Computed values

(110) face of tungsten with a half monolayer of atomic oxygen adsorbed in threefold hollow positions (2×1 periodicity), reaction SiMe3(NMe2) → C5H14NSi* + H* (by C-H scission, on the surface's metal atoms; SiMe3(NMe2) = (dimethylamino)trimethylsilane), cell footprint 1.13 nm²; RPBE//r2SCAN+rVV10 (remark: not checked against measurements); reaction energy from the separated reactants to the adsorbed products, with the surface annealed: 0.76 eV
a-HfO<sub>2</sub> with an OH site density of 6.7 sites/nm², reaction O-H* + Hf(MeCp)2Me(OMe) → O-Hf(MeCp)2(OMe)* + CH4 (Hf(MeCp)2Me(OMe) = methoxo(methyl)bis(methylcyclopentadienyl)hafnium) at a full inhibitor layer of butylphosphonic acid (bound by BuPO3H2 + OH* → PC4H10O3* + H2O; 3.3 per nm²), less one molecule per cell,, cell footprint 1.19 nm²; r2SCAN+rVV10 (remark: not checked against measurements; a product has no bond to the surface, and might desorb; a surface atom is drawn up, over an unknown barrier; one patch of a glass that a learned potential made); ΔE<sub>rxn</sub> (separated reactants → adsorbed products): -1.64 eV
clean AlAs(110), reaction Sn (adatom) + Al (top layer) → Sn (top layer) + Al (adatom) (an adatom's exchange into the top layer), 1.36 nm² cell; r2SCAN+rVV10 (remark: not checked against measurements); energy of reaction: 0.65 eV
the reaction COOH* → CO* + OH* on Ir(111); RPBE//rev-vdW-DF2 (remark: not checked against measurements); reaction energy at infinite separation of the adsorbed species: -0.31 eV
surface reaction Al(C<sub>2</sub>H<sub>5</sub>)Br_ads → AlBr_ads + C<sub>2</sub>H<sub>5</sub>_ads on Al<sub>3</sub>Ta(110), Al termination; optB88-vdW//rev-vdW-DF2 (remark: this method puts whole depositions too far uphill; the surface itself rearranges); reaction energy at infinite separation of the adsorbed species: 0.57 eV
surface reaction CHCHCCH_ads → CHCHC_ads + CH_ads over Rh(211); optB88-vdW//rev-vdW-DF2 (remark: not checked against measurements); reaction energy at infinite separation of the adsorbed species: -0.54 eV
loss of one H atom from adsorbed Mo(CH<sub>2</sub>CHCH<sub>2</sub>) to the Mo(110) surface, leaving Mo(CH<sub>2</sub>CHCH)* and H*; optB88-vdW//rev-vdW-DF2 (remark: this method puts whole depositions too far uphill); reaction energy at infinite separation of the adsorbed species: -0.23 eV
dissociation of adsorbed SiCl<sub>2</sub>F into adsorbed SiClF and adsorbed Cl on the Ru/Si-terminated (110) surface of CsCl-type RuSi; rev-vdW-DF2 (remark: not checked against measurements); reaction energy at infinite separation of the adsorbed species: 0.43 eV
I atom transfer from adsorbed SiFI3 to the Si-terminated NbSi2(10-12) surface, leaving SiFI2*; RPBE//rev-vdW-DF2 (remark: not checked against measurements); reaction energy at infinite separation of the adsorbed species: -1.38 eV
H-covered Si(001)-2×1, reaction H* + H* → H2(g) (recombinative desorption) with one atom from each of two neighbouring top atoms that aren't dimerised (SiH-H and GeH-H), 2.36 nm² cell; rev-vdW-DF2//r2SCAN+rVV10 (remark: not checked against measurements); reaction energy ΔE<sub>r</sub> to the isolated products: 0.01 eV; ΔE<sub>r</sub> to the adsorbed product state, prior to desorption: -0.03 eV; E<sub>des</sub> (product): 0.04 eV
the reaction CH3N(CH2)CH2CN(CH3)CH3* → CH3N(CH)CH2CN(CH3)CH3* + H* on Co(0001); rev-vdW-DF2 (remark: not checked against measurements); reaction energy at infinite separation of the adsorbed species: -0.18 eV
the reaction CH2C(CH)O* → CHC(CH)O* + H* on Ru(10-15); RPBE//rev-vdW-DF2 (remark: not checked against measurements); reaction energy at infinite separation of the adsorbed species: 0.18 eV
surface reaction CH<sub>3</sub>OH_ads → CH<sub>3</sub>_ads + OH_ads on CoSi<sub>2</sub>(111), Si termination; r2SCAN+rVV10//rev-vdW-DF2 (remark: not checked against measurements); reaction energy at infinite separation of the adsorbed species: -1.40 eV
the reaction Al(CH3CH(CH2)CH3)F* → Al(CH3CH(CH2)CH3)* + F* on Al-terminated γ-TiAl(110); RPBE//rev-vdW-DF2 (remark: this method puts whole depositions too far uphill); reaction energy at infinite separation of the adsorbed species: 0.31 eV
the reaction cyclo[CH(SiCl2)CHCHCHCH]* → (Cp)* + SiCl2* on Ni/Si-terminated NiSi(010) (axes b < a < c); RPBE//rev-vdW-DF2 (remark: not checked against measurements); reaction energy at infinite separation of the adsorbed species: -0.34 eV
a-Ta<sub>2</sub>O<sub>5</sub> with an OH site density of 4.7 sites/nm², reaction [C5H13O2Si]* + Ru(tmm)(CO)3 → [C5H13O2Si]Ru(tmm)(CO)2* + CO (Ru(tmm)(CO)3 = tricarbonyl(trimethylenemethane)ruthenium) at a full inhibitor layer of trimethoxy(propyl)silane (bound by Si(nPr)(OMe)3 + H* → SiC5H13O2* + CH4O; 1.6 per nm²), cell footprint 1.27 nm²; rev-vdW-DF2//r2SCAN+rVV10 (remark: not checked against measurements; one patch of a glass that a learned potential made; the slab has a lower form); ΔE<sub>rxn</sub> (separated reactants → adsorbed products): 1.03 eV; net reaction energy with reactants and products at infinite separation: 1.19 eV
surface reaction SiCH3* + H* → CH4* + Si* on the Si-terminated NiSi2(111) surface; r2SCAN+rVV10//rev-vdW-DF2 (remark: not checked against measurements); reaction energy at infinite separation of the adsorbed species: 0.17 eV
clean (100)-oriented TiN surface, reaction [C4H7O]* + MoF6 → F* + [C4H7O]MoF5* at a full inhibitor layer of butanal (bound by butanal → C4H7O* + ½ H2; 5.6 per nm²), cell footprint 1.78 nm²; r2SCAN+rVV10 (remark: not checked against measurements; its electronic state is in doubt; other bonds change too); ΔE<sub>rxn</sub> (separated reactants → adsorbed products): -2.94 eV
the reaction SiF2I2* → SiF2I* + I* on Si-terminated Mo3Si(110); r2SCAN+rVV10//rev-vdW-DF2 (remark: not checked against measurements); reaction energy at infinite separation of the adsorbed species: -0.63 eV
the reaction Al(CH3)2* + CuI* → Al(CH3)2I* + Cu* on Cu(111); RPBE//rev-vdW-DF2 (remark: this method puts whole depositions too far uphill); reaction energy at infinite separation of the adsorbed species: 0.00 eV
the reaction NH2* + O* → NH* + OH* on Al/Rh-terminated RhAl(110); optB88-vdW//rev-vdW-DF2 (remark: not checked against measurements); reaction energy at infinite separation of the adsorbed species: 0.18 eV
Si0.5Ge0.5(100)-(2×1), with one H on each dimer atom, reaction GeH4 → GeH3* + H* (opening one of the surface's Si-Ge bonds), 1.22 nm² cell; optB88-vdW//r2SCAN+rVV10 (remark: not checked against measurements; one random arrangement of the alloy); ΔE<sub>rxn</sub> (separated reactants → adsorbed products): -0.46 eV
surface reaction SiClF<sub>2</sub>_ads → SiClF_ads + F_ads on C54-type TiSi<sub>2</sub>(131) terminated by both Si and Ti atoms (axis convention a < b < c); rev-vdW-DF2 (remark: not checked against measurements); reaction energy at infinite separation of the adsorbed species: -0.49 eV
methylated amorphous SiO2 (a model of SiOCH), with 2.8 Si-CH3 and 1.4 OH per nm², reaction PhPO3H2 → C6H6O3P* + H* (by O-H scission, opening one of the surface's Si-O bonds; PhPO3H2 = phenylphosphonic acid), 1.45 nm² cell; rev-vdW-DF2//r2SCAN+rVV10 (remark: not checked against measurements; one patch of a glass that a learned potential made; the slab may have a lower form); ΔE<sub>rxn</sub> (separated reactants → adsorbed products): -0.53 eV
non-crystalline Hf<sub>2</sub>Si<sub>2</sub>O<sub>5</sub>N<sub>2</sub>, reaction Hf-N + NH3 → Hf-NH2 + H-N of one molecule with one Hf-N bond, one selected typical bond of 2 Å, first shell of 5 O + 1 N around the attacked Hf and 2 Si + 1 Hf around the departing N, where the angles to the bond are 100° and 139°; rev-vdW-DF2 on r2SCAN+rVV10 geometries (remark: the same calculation in r2SCAN+rVV10 missed its lab check on reaction energies; a learned potential made the glass; other bonds change too; the search is unsure in glasses with a metal; the attacked bond doesn't fully break); product-state energy with the free molecule plus empty glass as the zero of energy (negative = more stable): 0.44 eV
the reaction CH2C(CH)C(CH2)CH2* → CH2C(C)C(CH2)CH2* + H* on Al-terminated RuAl(100); RPBE//rev-vdW-DF2 (remark: not checked against measurements); reaction energy at infinite separation of the adsorbed species: 0.83 eV
step in which adsorbed AlH(CH3)2I and adsorbed TiI3 react to give adsorbed Al(CH3)2I and adsorbed TiHI3 on Al-terminated Al3Ti(110); optB88-vdW//rev-vdW-DF2 (remark: this method puts whole depositions too far uphill; a bond is so stretched that an adsorbate may be little more than its pieces; an adsorbate has partly split); reaction energy at infinite separation of the adsorbed species: -0.17 eV
reaction cyclo[CH(Si)CHCHCHCH]* → (Cp)* + Si* on Si-terminated ZrSi2(021) (axes c < a < b); rev-vdW-DF2 (remark: not checked against measurements); reaction energy at infinite separation of the adsorbed species: -0.18 eV
amorphous Al2O3 with 7.2 OH per nm², reaction O-[C4H12NSi]* + WF6 → O-WF5* + [C4H12NSi]F at a full inhibitor layer of bis(dimethylamino)dimethylsilane (bound by SiMe2(NMe2)2 + H* → SiC4H12N* + C2H7N; 1.8 per nm²), 1.11 nm² cell; optB88-vdW//r2SCAN+rVV10 (remark: not checked against measurements; one patch of a glass that a learned potential made; the slab has a lower form); ΔE<sub>rxn</sub> (separated reactants → adsorbed products): -1.21 eV; net reaction energy with reactants and products at infinite separation: -0.45 eV
elementary step CH<sub>2</sub>C* + * → CHC* + H* on tetragonal MoSi<sub>2</sub>(112) with Si termination; r2SCAN+rVV10//rev-vdW-DF2 (remark: not checked against measurements; the surface itself rearranges); reaction energy at infinite separation of the adsorbed species: -0.16 eV
the reaction Al(Me-amd)Cl* → AlCl* + Me-amd* on Al/Ir-terminated IrAl(110), Me-amd: N,N'-dimethylacetamidinate; RPBE//rev-vdW-DF2 (remark: this method puts whole depositions too far uphill); reaction energy at infinite separation of the adsorbed species: -0.05 eV
rearrangement of the cyclic adsorbate C(CH)CHCHCHCH to adsorbed CHCHCHCHCCH on the silicon-terminated (011) facet of PtSi in the b < a < c setting; RPBE//rev-vdW-DF2 (remark: not checked against measurements); reaction energy at infinite separation of the adsorbed species: 0.33 eV